Calculations on K6MnS4 [P63mc] with r2SCAN+rVV10 and HSE06 yield a square of the largest thickness-shear coupling factor k of 6.9 %, a largest effective transverse piezoelectric coefficient of a clamped film of 0.33 C/m2 and a largest energy harvesting figure of merit e_31,f²/ε of 1.7 GPa.
Calculations on orthorhombic RuMnSr4O8 [Cmmm] with r2SCAN+U and HSE06 yield a vibrational frequency with the highest IR intensity of 622 cm⁻¹, an intensity of the strongest IR band of 2127 km/mol, a total IR intensity of 15084 km/mol and a wavenumber of the highest-lying longitudinal polar phonon of 752 cm⁻¹.
With HSE06+SOC, we obtain for CB electrons in tetragonal MoLi6N4 [P42/nmc] a Seebeck coefficient (1e+18 cm⁻³ doping, 900 K) of -772 μV K⁻¹, a Seebeck coefficient (1e+19 cm⁻³ doping, 900 K) of -574 μV K⁻¹, a Seebeck coefficient (1e+20 cm⁻³ doping, 900 K) of -377 μV K⁻¹ and a Seebeck coefficient (1e+21 cm⁻³ doping, 900 K) of -188 μV K⁻¹.
With r2SCAN+SOC, we obtain for CB electrons in hexagonal Bi2Ge3O9 [P63/m] a Seebeck coefficient (1e+18 cm⁻³ doping, 600 K) of -658 μV K⁻¹, a Seebeck coefficient (1e+19 cm⁻³ doping, 600 K) of -460 μV K⁻¹, a Seebeck coefficient (1e+20 cm⁻³ doping, 600 K) of -269 μV K⁻¹ and a Seebeck coefficient (1e+21 cm⁻³ doping, 600 K) of -102 μV K⁻¹.